{"formula": "indium zinc oxide (amorphous, 2 In per 1 Zn)", "case": "nearest metal to an H on metal at an O vacancy holding one H (charge +1)", "xc": "LAK ΔSCF on r²SCAN geometries", "remark": "not checked against measurements; a learned potential made the glass; some sites include a lasting rearrangement of the glass", "scatter (1σ) of the core-level Zn 2p binding-energy shift (over 7 sites where that is Zn) [eV]": 0.27}
{"formula": "low-density a-InGaZnO4 model with ρ = 5.53 g·cm⁻³", "case": "metal atom (of those within 4 Å) whose 1s level changes most at interstitial H (charge +1)", "xc": "r²SCAN ΔSCF", "remark": "not checked against measurements; a learned potential made the glass; some sites aren't minima in HSE06; some sites include a lasting rearrangement of the glass", "scatter (1σ) of the core-level Zn 2p binding-energy shift (over 13 sites where that is Zn) [eV]": 0.24}
{"formula": "amorphous 1:2:1 indium-gallium-zinc oxide", "case": "metal atom (of those within 4 Å) whose 1s level changes most at an O vacancy (charge +2)", "xc": "r²SCAN ΔSCF", "remark": "not checked against measurements; a learned potential made the glass; some sites include a lasting rearrangement of the glass", "scatter (1σ) of the core-level Zn 2p binding-energy shift (over 12 sites where that is Zn) [eV]": 0.34}
{"formula": "indium zinc oxide (amorphous, 1 In per 5 Zn)", "case": "nearest metal to an H on metal at interstitial H (charge -1)", "xc": "LAK ΔSCF on r²SCAN geometries", "remark": "not checked against measurements; a learned potential made the glass; some sites aren't minima in HSE06; some sites include a lasting rearrangement of the glass; most sites probably have a lower form", "scatter (1σ) of the core-level Zn 2p binding-energy shift (over 22 sites where that is Zn) [eV]": 0.28}